First-principles data

Task: estimate the hybrid DFT (HSE06) result for H_ad–Sn_Mo complex, free-standing 2H-phase MoS$_{2}$ single layer (remark: such sites, shapes and spins missed their lab check).
Answer: nearest-neighbour Sn–S distance in charge state -1 2.43 Å, Bader charge of the Sn atom in charge state -1 1.59 e, nearest-neighbour H–S distance in charge state -1 1.35 Å, H atom height h relative to the outer atomic plane of the sheet at charge -1 1.13 Å and Bader charge of the H atom in charge state -1 0.01 e

Q: What does DFT (r2SCAN) give for B4 AlN with 4.17% As occupancy of the anion site (Al$_{48}$N$_{46}$As$_{2}$ cell relaxed to zero stress, spatially uniform P reversal passing through the layered hexagonal configuration) (remark: not checked against measurements)?
A: The energy barrier for polarization reversal is 307.4 meV per formula unit, the ΔE(reversed − initial), same dopant site occupancy is 0.0 meV per formula unit and the c-axis spontaneous polarization, half the polarization change on switching is 129.6 μC cm⁻².

Q: What does optB88-vdW//rev-vdW-DF2 give for the reaction 1/2 Al(CH3CH(CH2)CH3)3(g) + IrCl(CO)3(g) → Ir(s) + 1/2 Al(CH3CH(CH2)CH3)Cl2(g) + CH3C(CH2)CH3(g) + 3 CO(g) + 1/2 H2(g) (remark: this method missed its lab check, putting depositions too far uphill)?
A: The reaction energy from total electronic energies is 1.52 eV, the reaction free energy at 200 °C with each gas at 1 bar is -1.15 eV, the reaction free energy at 300 °C with each gas at 1 bar is -1.64 eV and the reaction free energy at 400 °C with each gas at 1 bar is -2.13 eV.

Q: What does r2SCAN+rVV10 give for the band of the Si-O stretch of OH bonded to Si (2 modes per cell) at the reacting site after the step O-HfCl3* + NH3 → O-HfCl2(NH2)* + HCl (earlier: HfCl4 binds at O-H and loses Cl as HCl) on Q³ α-cristobalite SiO$_{2}$(101) surface (4.9 SiOH nm⁻²) (cell area 1.6 nm²) (remark: such values missed their lab check in r2SCAN+rVV10; the product may have lower forms)?
A: The position of the band's lowest-lying mode in the harmonic approximation is 971 cm⁻¹ and the maximum harmonic wavenumber among the band's modes is 980 cm⁻¹.